Sr4Ca3Sn3N2 in Cmmm; DFT (r2SCAN); wavelength (dip in reflectance) 690 nm; reflectance (dip in reflectance) 36 %
Nb2Ni2Sn in No. 65; DFT (r2SCAN); absorption of a small sphere in water (400 to 700 nm) 10 μm²/μm³; absorption of a small sphere in water (700 to 1350 nm) 4.2 μm²/μm³